Computed values

* sinoite (disilicon dinitride oxide), interstitial Al (Al_i) diffusion, path: the lowest for long-range travel along one line, charge +3: r²SCAN (remark: it may have changed its form; not checked against measurements) activation energy for migration under +2% biaxial strain in the (001) plane 0.466 eV